Computed values

ordered Hf<sub>0.5</sub>Zr<sub>0.5</sub>I<sub>4</sub> (space group P2); PBE+D3(BJ); calculated E<sub>gap</sub> 1.76 eV
ordered Sn<sub>0.5</sub>Si<sub>0.5</sub>O<sub>2</sub> (space group C2); HSE06; calculated E<sub>gap</sub> 4.45 eV
C1 Hf6 N5 (space group C2/m); PBEsol; calculated E<sub>gap</sub> 0.00 eV
ordered Mg<sub>0.5</sub>Cd<sub>0.5</sub>Se (space group P3m1), (11-20) slab, 8.6 Å film; GLLB-SC; calculated E<sub>gap</sub> 3.73 eV